ordered K$_{0.5}$Na$_{0.5}$CaBO$_3$ (space group P$\bar{6}$) by r2SCAN => mass density 2.75 g/cc, energy above the convex hull of competing phases 29 meV atom⁻¹, cohesive energy E$_c$ 5.70 eV/atom
Sr$_3$SbAs (space group R$\bar{3}$) by r2SCAN with independent particles and r2SCAN's gap, at long wavelengths => IPA birefringence Δn(0) in the static limit 0.085, static refractive index in the independent-particle approximation 2.69
rock-salt SrPo by r2SCAN+rVV10 => mass density 6.23 g/cc, energy above the convex hull of competing phases -368 meV atom⁻¹, cohesive energy E$_c$ 3.96 eV/atom [experiment: density = 6.3 g/cm³ (halite type)]
Na2CaHfO4 (space group Cm) by r2SCAN => mass density 5.39 g/cc, energy above the convex hull of competing phases 73 meV atom⁻¹, cohesive energy E$_c$ 5.61 eV/atom
RbSH (space group P4/nmm) by DD-RSH-CAM with spin-orbit coupling => calculated smallest vertical gap relative to the band gap E$_g$, both from DD-RSH-CAM 0.31 eV
Li2HfN2 (space group P-3m1) by HSE06 => enthalpy of formation -1.25 eV/atom
perovskite HgTiO$_3$ (space group R$\bar{3}$c) by HSE06 => calculated lowest direct bandgap 2.79 eV
Cd$_7$Se$_6$Cl$_2$ (space group Pm) by r2SCAN+rVV10 => volume per atom 28.9 Å^3/atom
K$_3$SrPd (space group P$\bar{3}$m1) by r2SCAN+rVV10 => magnetization M 0.00 μB per atom
Au$_2$Zn$_2$Sn (space group I4/mmm) by PBEsol => volume per atom 18.2 Å^3/atom
HfRe$_2$ (space group Fd$\bar{3}$m) by r2SCAN, from the optical spectrum => Drude plasma frequency 5.83 eV
SbAs$_3$S$_6$ (space group Pc) by at 0 K, r2SCAN+rVV10 => largest component of the clamped Pockels tensor 3.71 pm/V, highest clamped EO figure of merit n³r 74.4 pm/V, maximum clamped electro-optic figure of merit n³r/ε (ε along the field) 6.47 pm/V
Sb$_2$(AsO$_4$)(PO$_4$) (space group P$\bar{1}$) by r2SCAN => heavier-carrier mean m* 1.55 m₀, electron–hole mass asymmetry (larger mean mass divided by smaller) 1.29
Li$_2$Cu$_3$Be (space group R$\bar{3}$m) by anisotropic Eliashberg theory in PBEsol => T$_c$ (aniso. Eliashberg) 0.0 K
NaBi$_3$S$_2$ (space group P$\bar{3}$m1) by r2SCAN => mass density 7.19 g/cc, energy above the convex hull of competing phases 157 meV atom⁻¹, cohesive energy E$_c$ 2.73 eV/atom
Sr$_2$Ca$_2$SnS$_5$ (space group C2) by r2SCAN => enthalpy of formation -2.03 eV/atom
VCrP (space group Pnma) by r2SCAN => mass density 6.02 g/cc, energy above the convex hull of competing phases 18 meV atom⁻¹, cohesive energy E$_c$ 4.48 eV/atom, electronic DOS g(E$_F$) 0.78 per eV per atom
KNaAu2H6 (space group P4/m) by r2SCAN with independent particles and HSE06's gap => photovoltaic efficiency limit for an absorber thickness of 50 nm 2.1 %
InSeBr (space group P3m1) by HSE06 => calculated band-gap energy 2.30 eV
Tl4V2O7 (space group P-3m1) by HSE06 => calculated band-gap energy 3.25 eV
Li$_3$AgTe$_2$ (space group P$\bar{4}$m2) by r2SCAN+rVV10 => magnetization M 0.00 μB per atom
Rb2CaMg(BO3)2 (space group P-3m1) by r2SCAN, on the structure from HSE06 => high-frequency dielectric constant calculated with r2SCAN 2.88
NaNbSe$_2$ (space group P6$_3$/mmc) by r2SCAN => magnetization M 0.00 μB per atom
Ti$_2$VAu (space group P4$_2$/mmc) by r2SCAN+rVV10 => planar-surface α$_s$ 38 %, plasmonic quality factor −ε$_1$/ε$_2$ at 633 nm 0.33, spectral reflectance at 633 nm 65 %, visible light transmittance of a film 10 nm thick 21 %, polarised reflectance contrast ΔR at 633 nm 8 points, imaginary part of the interband dielectric function averaged over 800–2500 nm 50.3